First-principles data

Q: What does HSE06+D3 give for C2INO (P-1) (remark: without LO-TO splitting)?
A: The maximum zone-center phonon frequency (no LO-TO splitting) is 2369 1/cm.

Q: What does r2SCAN meta-GGA give for Mg3Ga2O6 (magnesium gallium oxide) (R3m) (remark: without LO-TO splitting)?
A: The maximum zone-center phonon frequency (no LO-TO splitting) is 706 1/cm.

Q: What does WC give for SrHOI (P63mc)?
A: The average electron effective mass is 0.31 m0.

Task: estimate the r2SCAN meta-GGA result for Ba3Ca3SeS5 (Cm).
Answer: static dielectric constant κ 12.4